First-principles data

[rev-vdW-DF2] clean Ir(111) single-crystal surface, ordered monolayer of the carboxylic acid C7H6O2 (R-COOH → RCOO* + ½ H2, R = phenyl), 4.49 molecules per nm², 2 per cell: average number of bonds anchoring the adsorbate to the surface = 2 per molecule, average O(molecule)–Ir(surface) bond distance = 2.10 Å
[PW6B95-D3(BJ)//ωB97X-D3(BJ)] bimolecular gas-phase exchange SiCl2(CH2CH3)2 + Zn(C2H5)2 → SiCl(CH2CH3)3 + Zn(C2H5)Cl (remark: not checked against measurements): enthalpy of reaction at 298 K = -68.0 kJ/mol
[DFT-PBEsol] Q³ α-cristobalite SiO2(101) surface (4.9 SiOH nm⁻²), band of the C-C stretch of CH3 bonded to C (mixed with the rock of CH3 bonded to C; one mode per cell) at the reacting site before the step O-Ru(EtCp)* + N2H4 → O-Ru(NHNH2)* + EtCpH (earlier: Ru(EtCp)(dmpd) binds at O-H and loses dmpd as Hdmpd; dmpd = 2,4-dimethylpentadienyl), 1.6 nm² cell (remark: another conformer than in r2SCAN+rVV10): bond length averaged over the stretching bonds = 1.521 Å
[DFT-PBEsol] HfO2:(Sc,Mo) in the polar Pca2₁ phase, on 6.25% and 3.12% of cation sites respectively, stress-free, one quasi-random Hf29Sc2MoO64 cell (remark: not checked against measurements): bulk modulus K (VRH) = 207 GPa, modulus of rigidity (Hill average) = 108 GPa
[PBEsol on HSE06 geometries] zircon-type HfSiO4, point defect Co(Hf), charge -1, spin 2, about C2v symmetry, nucleus: Si with 4 O at 1.63 to 1.64 Å, 3.61 Å from the atom with the most spin, mean of 2 alike (remark: the isotropic part lacks core polarization): ²⁹Si a_iso = -4.51 MHz, ²⁹Si dipolar hyperfine coupling T (A∥ = a_iso + 2T) = -0.85 MHz
[ωB97M-V//ωB97X-D3(BJ)] gaseous TaCl3(Me-amd), name: trichloro(N,N'-dimethylacetamidinato)tantalum (remark: not checked against measurements): IE_ad = 6.07 eV
[PBEsol on r2SCAN geometries] Ti interstitial in a-SiO2, Fermi level at mid-gap (remark: not checked against measurements; a learned potential made the glass): ground-state charge state = 1 e
[DFT-HSE06] beta-Ga2O3 [C2/m], point defect Na(Ga), on the Ga site with 6 O neighbours at a mean 2.00 Å, net spin 0 μB at charge 0 and 1 μB at charge -1: mass-weighted structural difference ΔQ = (Σ mi ΔR_i²)^½ between charge states 0 and -1 = 5.46 amu^½ Å, largest atom displacement on changing charge state, 0/-1 = 0.76 Å
[DFT-r2SCAN] amorphous Ga-Zn oxide (Ga:Zn = 5:1), O atom (bonded to 2 Ga and 1 Zn; 1.67 Å from the defect) at interstitial H (charge -1; as a hydroxyl; nearest metals Ga at 2.4 Å, Ga at 2.6 Å, Zn at 2.6 Å, Ga at 2.7 Å and Zn at 2.9 Å) (remark: such values missed their lab check; a learned potential made the glass; metals trap two of the electrons; includes a lasting rearrangement of the glass; the sign means little, as η is near 1): oxygen-17 quadrupolar coupling C_Q = 3.76 MHz, η (EFG) = 0.99
[r2SCAN+rVV10//rev-vdW-DF2] formation of COOH* and H* from HCOOH* on the Rh(111) slab with EtCp preadsorbed at a surface density of 1.9 nm⁻², 1.57 nm² cell (remark: the same calculation in rev-vdW-DF2 missed its lab check on clean surfaces' barriers; the slab's lower magnetic state isn't used): Ea from the adsorbed reactant = 0.40 eV, reverse activation barrier from the separately adsorbed products = 1.24 eV
[HSE06 ΔSCF on r2SCAN+rVV10 geometries] beta-Si3N4 (10-10) (clean surface), O atom (bonded to H and C, and to Si of the surface) of intact adsorbed EtOH, coverage 0.76 per nm² (remark: its lab check passed, but had no case like this; a bond of the surface opens): O 1s core ionization energy (relative to the vacuum level of the surface with no adsorbate, calibrated using one experimental peak) = 541.78 eV
[r2SCAN-D4/SMD//B3LYP-D4] nucleophilic cleavage by F⁻ of the Si–N bond in the SiF3-N(SiH3)2 cluster model of Si3N4 in aqueous media, 6 further explicit waters, etchant at 1 mol/L, associative path (remark: this method missed its lab check; no saddle was found, so a constrained structure stands in for it): Gibbs free energy of the first transition state (Si-F bond formation) relative to the separated reactants at 25 °C = 19.0 kJ/mol